With r2SCAN+rVV10, we obtain for As4 Ga4 Hg1 Se1 (R3m, No. 160) an energy spacing of the two uppermost valence bands of 0.00 eV.
Calculations on Ni9Cu2Ga (P4/mmm) with r2SCAN yield a magnetic moment of 0.38 Bohr magnetons per atom.
With HSE06, we obtain for Bi5 La6 Sb1 (C2/m, No. 12) a computed SOC-corrected band gap of 0.00 eV.
Calculations on the 99Ru Mössbauer effect in Ru1 V4 W1 (Cmmm, No. 65) with r2SCAN yield a Ru isomer shift relative to Ru metal of 0.19 mm/s, an e²qQ for Ru of 0.18 mm/s, a principal component of the electric field gradient at the ruthenium site of 2.34 ×10²¹ V/m² and an electric field gradient asymmetry η at the ruthenium nucleus of 0.72.
With GW (G0W0@r2SCAN), we obtain for Ag1 Al1 Mg2 Te4 (I-42m, No. 121) a computed energy band gap of 3.18 eV.
With HSE06, we obtain for Li3AuSe2 (Ibam) a computed minimum vertical gap between the valence and conduction bands of 3.04 eV, a computed SOC-corrected band gap of 2.72 eV and a computed smallest direct gap including spin–orbit coupling (SOC) of 2.83 eV.
With r2SCAN+rVV10, we obtain for Ba6 Te5 (C2/m, No. 12) a magnetic moment of 0.08 Bohr magnetons per atom.
With r2SCAN, we obtain for F1 Sb1 Sr1 Zn1 (P4/nmm, No. 129) a K/μ of 2.75, a longitudinal sound velocity v<sub>L</sub> of 3.69 km/s, a shear wave velocity of 1.83 km/s, an average speed of sound of 2.05 km/s, a θ<sub>D</sub> of 218 K and a minimum lattice thermal conductivity κ<sub>min</sub> of 0.52 W/m-K.
Calculations on TiTa2Te4Se2 (P3m1) with r2SCAN+rVV10 yield a net spin magnetic moment including spin–orbit interaction of 0.06 μB per formula unit.
Calculations on H4 Li2 Pd1 (I4/mmm, No. 139) with r2SCAN yield a shortest Pd–H bond length of 1.63 Å and a shortest Li–H bond length of 2.22 Å.
With r2SCAN, we obtain for CaNiRuGa2 (I-4m2) a volume-normalized absorption cross section of a small nanosphere in water (400–700 nm) of 19 μm²/μm³ and a volume-normalized absorption cross section of a small nanosphere in water (700–1350 nm) of 4.9 μm²/μm³.
Calculations on Al1 C2 Ge1 Nb4 (P-6m2, No. 187) with r2SCAN yield a volume-normalized absorption cross section of a small nanosphere in water (400–700 nm) of 12 μm²/μm³ and a volume-normalized absorption cross section of a small nanosphere in water (700–1350 nm) of 5.3 μm²/μm³.